crystal	space group	system	functional	remark	result
MgSb₂	P2₁/m	-	LDA	-	mean atomic volume 25.7 Å³/atom
RbLiTa2O6	R32	-	PBE	-	lowest ω_opt(Γ) (< 0 if imaginary) -191.8 cm^-1
InGaPAs	P3m1	pressure: 1 GPa	PBEsol	-	computed E_gap 0.00 eV
ZrSnSSe₃	P3m1	+1% (0001) biaxial strain	CHGNet 0.3.0+D3(BJ) (machine-learned potential)	-	mean atomic volume 24.0 Å³/atom
PbLi2Sn	Fm-3m	+4.5% shear strain between [110] and [001]	PBE	without LO-TO splitting	top zone-centre optical mode 283 cm^-1
Fe₂PtPd	Pmmm	-	SevenNet-0 (machine-learned potential)	-	ΔE_f -0.17 eV/atom
Sr₂SnRuO₆	I4/m	-	r²SCAN	-	largest on-site spin moment 1.510 μ_B
W₄PtSi₇	Amm2	pressure: 4 GPa	LDA	-	mean density of states in a window of roughly ±0.4 eV centred on E_F 0.430 states/eV per atom
CdMg₃SSe₃	R3m	-	PBEsol	-	ΔE_f -1.09 eV/atom
diiridium phosphide (Ir₂P)	Fm3̄m	-	PW91	-	mean density of states in a window of roughly ±0.2 eV centred on E_F 0.293 states/eV per atom; mean Fermi speed 10.12 10⁵ m/s
Cu₂TeSe	P6̄m2	-3% (0001) biaxial strain	PBE	-	mean atomic volume 18.8 Å³/atom
Zn₂PBr	R3m	in the unit cell of Zn₂AsBr	PBE+D3(BJ)	-	average nearest-neighbor distance ⟨d_NN⟩ 2.397 angstrom; avg. NN distance at the P site (4 neighbors) 2.353 angstrom